First-principles data

r2SCAN+rVV10 gives Li in an interstitial position in α-germanium monoselenide (remark: this charge state isn't settled) a Bader charge of the Li atom (defect charge +1) of 0.87 e and a Bader charge of the Li atom (defect charge -1) of 0.87 e. r²SCAN predicts that Li in an interstitial position in cubic strontium titanium oxide has a Bader charge of the Li atom (defect charge +1) of 0.87 e.